Simulation summary

Q: What does DFT-r2SCAN give for B8 AlAs?
A: The lattice constant a is 3.757 Å and the lattice constant c is 5.915 Å.

Q: What does MACE-MPA-0 (machine-learned potential) give for La4CuZn in P4/mmm (remark: without LO-TO splitting)?
A: The highest zone-center phonon frequency is 119 cm⁻¹.

Task: estimate the HSE06+D3(BJ) result for a neutral Hf vacancy (site 2 of 2) in Hf2SnS4Se2 in Cm (27-atom cell, from the pure elements) (remark: doubtful: it includes the strain energy of another functional's geometry).
Answer: formation energy 7.25 eV

Q: What does r2SCAN+rVV10 give for the (10-10) face of Al2Pd4Mg3 in P-3m1 (11.3 Å thick film) (remark: doubtful: it includes the strain energy of another functional's geometry)?
A: The surface energy is 1.65 J/m².

Q: What does DFT-PBEsol give for a neutral Ga-on-Al antisite defect (site 3 of 3) in Al3GaN4 in Cc (supercell size: 32 atoms, reference: pure elements)?
A: The formation energy is 1.75 eV.

Q: What does r2SCAN+SOC give for SnNi2BaSb in P4/nmm?
A: The density of states within about 0.4 eV of the Fermi level is 0.671 states/eV per atom.

Task: estimate the r2SCAN+rVV10+SOC result for HfTiInAl in I4/mmm.
Answer: density of states within about 0.4 eV of the Fermi level 0.663 states/eV per atom and energy of mixing from Ti2InAl and Hf2InAl in the P4/mmm structure 3.118 meV/atom

Task: estimate the DFT-HSE06 result for NbTi7N8 in R-3m.
Answer: formation energy -1.74 eV per atom

Task: estimate the SevenNet-l3i5 (machine-learned potential) result for a Pb-for-Bi substitution in BiYNa2Te4 in P2/m (substitution level 1/4).
Answer: substitution energy -0.22 eV

Q: What does DFT-HSE06 give for a Rh-for-Cu substitution in delafossite GaCuO2 in R-3m (Rh doping level: 25%)?
A: The calculated gap between filled and empty levels is 0.791 eV.

Q: What does DFT-PBEsol give for the (110) surface of ScZrN2 in P4/mmm (4.5 Å film) (remark: doubtful)?
A: The work function is 2.18 eV.

Task: estimate the DFT-PBEsol result for Al5Ga4Zn in P-1.
Answer: lattice constant a 2.879 Å, lattice constant b 2.886 Å and lattice constant c 19.75 Å